First-principles data

Q: What does hybrid DFT (HSE06) give for CaFe2O4-type strontium indate?
A: The theoretical direct band gap is 3.568 eV.
As measured, it has a band gap of 3.6 eV (tunnel structure).